Calculated properties

Formula & System & Theory & Remark & Thermochemical threshold Eth(0 K) [eV] \\
\hline
gas-phase ion-pair formation e⁻ + BMe2(NEt2) → BMe2⁻ + NEt2⁺ (rearranged) + e⁻ & - & CCSD(T)//ωB97X-D3(BJ) & not checked against measurements & 10.29 \\
the gas-phase dissociative electron attachment e⁻ + TiCl3(NSi2H6) → TiCl2(NSi2H6)⁻ + Cl & - & CCSD(T)//ωB97X-D3(BJ) & not checked against measurements; some of this molecule's thresholds have a large triples correction & 2.48 \\
gas-phase dissociative ionization e⁻ + RuH(hfac)(CO)2 → Ru(hfac)(CO)2 + H⁺ + 2 e⁻ & hfac: hexafluoroacetylacetonato & r2SCAN-D4//ωB97X-D3(BJ) & not checked against measurements & 16.47 \\
gas-phase dissociative electron attachment e⁻ + MoO2Cl(NMe2) → MoOCl(NMe2) + O⁻ & - & CCSD(T)//ωB97X-D3(BJ) & not checked against measurements; some of this molecule's thresholds have a large triples correction; a ground state's spin is unsure & 5.30 \\
gas-phase dissociative electron attachment e⁻ + CoCp(C2Me2)(CO) → Co(C2Me2)(CO)⁻ + Cp & C2Me2: 2-butyne & PBE0-D3(BJ)//ωB97X-D3(BJ) & not checked against measurements; the double hybrid and the other functionals disagree; a ground state's spin is unsure & 2.09 \\
gas-phase ion-pair process e⁻ + Y(NCO)3 → Y(NCO)2⁺ + NCO⁻ + e⁻ & - & B2GP-PLYP-D3(BJ)//ωB97X-D3(BJ) & not checked against measurements & 8.20 \\
gas-phase dissociative ionization e⁻ + GeCl(NMe2) → GeCl + NMe2⁺ (rearranged) + 2 e⁻ & - & CCSD(T)//ωB97X-D3(BJ) & not checked against measurements & 9.16 \\
gas-phase dissociative ionization e⁻ + Hf(OMe)4(SMe2) → Hf(OMe)4 + Me2S⁺ + 2 e⁻ & - & r2SCAN-D4//ωB97X-D3(BJ) & not checked against measurements & 8.81 \\